Q: What does r²SCAN give for trigonal V2CdC [P-3m1, #164]?
A: The ΔHf is -0.39 eV/atom.